DFT results

r2SCAN with HSE06 band edges run on ordered Zr0.5Ti0.5O2 (space group P2/c), point defect Zr_Ti, in the growth limit that most favours this defect finished: formation energy ΔEf with the Fermi level at the center of the bandgap = 0.68 eV